Calculated properties

Formula, Symmetry, Functional, Result
(120) SrHf2(CN2)5 surface, "Pmmm, #47", DFT (r2SCAN), surface energy per unit area 0.41 J/m2
SrSiO2(OH)2, "Cc, #9", a search for surface states (r2SCAN), computed energy range of the band gap covered by surface states 0.73 eV; computed intrusion of filled surface bands into the bulk gap 0.02 eV; computed extension of empty surface states into the gap from the conduction band edge 0.71 eV